Calculations on TiAg2Al in P4/mmm with DFT-PBEsol yield a volume of 16.2 Å³/atom.
Calculations on HfScGe2Sb2 in Imma with DFT-PBEsol yield a volume of 20.4 Å³/atom.
With DFT-PBEsol, we obtain for ErCuGe in P63mc a volume of 18.2 Å³/atom.
Calculations on Cr4Ru in I4/m with DFT-PBEsol yield a volume of 11.7 Å³/atom.
With PET-OMat-S (machine-learned potential), we obtain for rock-salt PuBi (remark: not the ground state) a volume of 33.2 Å³/atom.
Calculations on W4Al3InO16 in P-1 with DFT (r2SCAN) yield a volume of 10.6 Å³/atom.
With SevenNet-l3i5 (machine-learned potential), we obtain for CsKSiF6 in F-43m a volume of 18.5 Å³/atom.
With DFT (r2SCAN), we obtain for LaZnSi in I-4m2 a volume of 22.4 Å³/atom.